Simulation summary

At the DFT-PBEsol level, GeSi3 (space group P-4m2, tetragonal) shows a lowest optical phonon at the zone centre (negative if imaginary) of 115.6 cm⁻¹.
According to DFT-PBEsol, ZrMoN2 (space group P-6m2, hexagonal) (+1% biaxial strain parallel to (0001)) has a density of states within about 0.2 eV of the Fermi level of 0.265 states/eV per atom, a mean Fermi velocity of 2.328 10⁵ m/s, an energy relative to the unstrained cell of 3.711 meV/atom and a mean in-plane stress, positive in tension of 5.837 GPa.